Calculated properties

GaGe2Sb (I-42d), V_{Sb}^0, 32-atom cell by HSEsol → electronic density of states near the Fermi level (within about 0.4 eV) 0.149 states/eV per atom
intermetallic Sc3RuRh2Ga3 (P-62m), (10-10) facet, 12.6 Å film by BEEF-vdW → WF 4.1 eV
RbAuI4O12 (C2), Mo_{I} (site 1 of 2), 1 in 8 by LDA (remark: doubtful: it includes the strain energy of another functional's geometry) → substitutional energy -5.4 eV
Ge2SeTe (R3m), neutral Ge-on-Se antisite, 28-atom cell, from the pure elements by r²SCAN+rVV10 (remark: doubtful) → defect formation energy 1.8 eV
sodium manganese oxide (NaMn3O6) (C2/m) by SevenNet-0 (machine-learned potential) → atomic volume 13 Å³ per atom
strontium magnesium germanide (SrMgGe3) (Cmcm) by PBEsol → electronic density of states near the Fermi level (within about 0.2 eV) 0.331 states/eV per atom
Ru8Si3Ge (Pm) by PBEsol → electronic density of states near the Fermi level (within about 0.4 eV) 0.804 states/eV per atom, ΔH_mix relative to Ru2Si (Pnma) and Ru2Ge (Pnma) 3.735 meV per atom
GeSbTe3, P_{Sb} in a sheet, 1 in 8 by MACE-MPA-0 (machine-learned potential) → substitutional energy 0.9 eV
yttrium palladium gallium germanide (Y3Pd2Ga3Ge) (P-62m), (10-10) facet, 12.7 Å film by r2SCAN → average nearest-neighbor distance 2.748 Å, distance between the top and bottom atomic planes of the slab 11.25 Å, shortest interatomic distance d_min 2.628 Å
intermetallic BaSrPtZn (R3m), (11-20) facet, 4.4 Å film by r²SCAN+SOC → WF 2.5 eV
intermetallic MnNi5 (Cmmm), (010) facet, 5.2 Å film by r2SCAN → magnetization M 1.3 μB/atom
Al6P3As2Sb (Cm), neutral As-on-P antisite (site 2 of 3), 72-atom cell, from the pure elements by MS0 (remark: doubtful: it includes the strain energy of another functional's geometry) → defect formation energy 0.3 eV
magnesium rhodium zinc germanide (MgRh4Zn2Ge) (P4/mmm) by HSE12s → atomic volume 13 Å³ per atom
intermetallic La2Cu3Al (P6_3/mmc), La_{Al}^0, 36-atom cell by HSE12s → electronic density of states near the Fermi level (within about 0.4 eV) 0.510 states/eV per atom
Cu2ZnSiSTe3 (Cm) by evGW@r²SCAN → calculated largest eigenvalue gap in the neighborhood of the Fermi level 0.854 eV, calculated highest occupied to lowest unoccupied eigenvalue gap 0.854 eV
intermetallic CuZn3Ga (Cmcm), (100) facet, 6.4 Å film by r2SCAN → average nearest-neighbor distance 2.552 Å, distance between the top and bottom atomic planes of the slab 4.579 Å, shortest interatomic distance d_min 2.508 Å
SnGe5Si8 (Cm), V_{Ge}^0 (next to 3 Si and 1 Sn), 42-atom cell, from the pure elements by HSE06 (remark: doubtful: it includes the strain energy of another functional's geometry) → defect formation energy 2.4 eV
manganese(II) fluorosulfate (MnS2O6F2) (P-3), V_{S}^0, 33-atom cell by rVV10 (remark: doubtful) → net μ_spin per cell 9 μB
sodium aluminum selenide (NaAlSe2) (I-42d) by PBEsol+D3 → m_e* 0.22 m₀
Fr4OCl2 (I4/mmm), (100) facet, 5.8 Å film by N12 → electron affinity χ 1.3 eV
VSnS2Se2 (P-3m1), Sb_{Sn}, 1 in 4 by PBEsol+DMFT → largest long-lived d-shell local moment in the paramagnetic state 0.926 μB, instantaneous d-shell moment (maximum over sites) 1.991 μB
intermetallic TiNb5Mo6 (Immm) by PBEsol (remark: without LO-TO splitting) → highest phonon wavenumber at q = 0 (without LO–TO splitting) 274 cm⁻¹
intermetallic MgAu4CuAl2 (R-3m) by EAM (force field) → lowest Γ-point phonon frequency excluding acoustic modes (imaginary reported as negative) 40.33 cm⁻¹
Ti6GaN (R-3), (11-20) surface, 11.5 Å film by HSE06 → electronic density of states near the Fermi level (within about 0.2 eV) 0.640 states/eV per atom